{"compound": "rhombohedral ordered Sc0.6In0.4N", "space_group": "R-3m, rhombohedral", "system": "+0.75% isotropic strain within the (0001) plane", "method": "MACE-MPA-0+D3(BJ) (machine-learned potential)", "volume [Å^3/atom]": 12}
{"compound": "trigonal ordered CuS0.5Se0.5", "space_group": "P3m1, trigonal", "system": "+0.75% isotropic strain within the (0001) plane", "method": "PET-OMat-S (machine-learned potential)", "volume [Å^3/atom]": 19}
{"compound": "Nb4W3Mo", "space_group": "Pm", "system": "-1.5% biaxial strain in the (001) plane", "method": "r²SCAN", "volume [Å^3/atom]": 17}
{"compound": "monoclinic Co5Pd3", "space_group": "C2/m, monoclinic", "system": "-3% strain applied along the [010] axis", "method": "MEAM (force field)", "volume [Å^3/atom]": 13}